Compound & Space group & Case & Theory & Remark & Result \\
\hline
gaseous WCp(NO) & - & name: (cyclopentadienyl)(nitrosyl)tungsten & ωB97X-D3(BJ) & a ground state's spin is unsure & length of the shortest bond between central W and ligand C 2.261 Å; max. central atom-ligand distance d(W-C) 2.413 Å; W-N internuclear distance 1.787 Å; angle subtended at W by the cyclopentadienyl ring centre and the N atom 135 deg \\
gaseous W(CO)3(NH3)⁺ & - & doublet, cation of: amminetricarbonyltungsten & ωB97X-D3(BJ) & - & length of the shortest bond between central W and ligand C 1.948 Å; max. central atom-ligand distance d(W-C) 2.043 Å; W-N internuclear distance 2.265 Å; narrowest C–W–C angle 80 deg; largest angle subtended at W by two C atoms 88 deg; θ_min(C–W–N) 103 deg \\
gaseous W(CO)5(PH3) & - & - & PBE0-D3(BJ) & - & minimum W-C distance from the central atom to a ligand 2.005 Å; longest center-to-ligand W-C distance 2.038 Å; d(W-P), centre to ligand 2.474 Å; q_IAO of the central W 0.11 e; Bader partial charge on the W centre 1.43 e \\
gaseous WCp(NO)⁻ & - & quartet, anion of: (cyclopentadienyl)(nitrosyl)tungsten & ωB97X-D3(BJ) & - & length of the shortest bond between central W and ligand C 2.370 Å; max. central atom-ligand distance d(W-C) 2.449 Å; W-N internuclear distance 1.764 Å; angle subtended at W by the cyclopentadienyl ring centre and the N atom 147 deg \\
tungsten carbide (WC) & P-6m2, No. 187 & WC prototype, [10-10] tensile loading, all other stresses zero & r²SCAN & - & shortest W–C bond length at peak stress among bonds present in the unstrained crystal 2.2 Å; d_max(W–C) at peak stress over pairs that are neighbors at zero strain 2.54 Å \\
gaseous W(vtms)(CO)5 & - & vtms: vinyltrimethylsilane & PBE0-D3(BJ) & - & minimum W-C distance from the central atom to a ligand 1.994 Å; longest center-to-ligand W-C distance 2.430 Å; q_IAO of the central W 0.29 e; Bader partial charge on the W centre 1.52 e \\
gaseous WCp2H & - & name: bis(cyclopentadienyl)hydridotungsten & ωB97X-D3(BJ) & - & length of the shortest bond between central W and ligand C 2.223 Å; max. central atom-ligand distance d(W-C) 2.358 Å; W–H interatomic distance (central atom to ligand) 1.710 Å; Cg–W–Cg angle (Cg = Cp ring centroid) 159 deg; angle subtended at W by the cyclopentadienyl ring centre and the H atom 100 deg \\